Calculated properties

Crystal	Symmetry	Theory	Result	expt.
Hf5CuPb3	P63/mcm	r2SCAN	average volume per atom 21.1 Å3/atom	-
KTmSnCl6	P312	r2SCAN+rVV10	Tm–Cl nearest-neighbor distance 2.60 Å; Sn–Cl nearest-neighbor distance 2.83 Å; K–Cl nearest-neighbor distance 3.10 Å	-
Sb2CNS3F11	P-1	r2SCAN+rVV10	saturation magnetization 0.040 T	-
Cs3ScAs2	Ibam	r2SCAN+rVV10	effective hole mass along the crystallographic c axis 0.48 m0; hole effective mass along a 0.50 m0; hole mass along the b-axis 6.1 m0	-
Sr3Rh2O7	I4/mmm	r2SCAN	number of electrons in occupied 4d states per Rh atom 6.9; band center ε_4d − E_F of occupied Rh states -3.93 eV; number of electrons in occupied 2p states per O atom 5.1; band center ε_2p − E_F of occupied O states -3.40 eV	-
titanium oxysulfate	C2/c	r2SCAN	modulus of elasticity in shear 47.8 GPa; Young's modulus 117 GPa; Poisson's ratio 0.23; crystal density 3.16 g/cm3; bulk modulus under hydrostatic loading 59.4 GPa; A^U 1.6	TiO(SO4) (orthorhombic, Pmn21): density = 2.96 g/cm³
GdNiAl4Ge2	R-3m	r2SCAN	largest spin magnetic moment in an atom-centered sphere 7.05 μB	-
Ra2ScO3F	I4mm	r2SCAN	m_h* (ab plane) 2.2 m0; effective hole mass along the crystallographic c axis 22 m0	-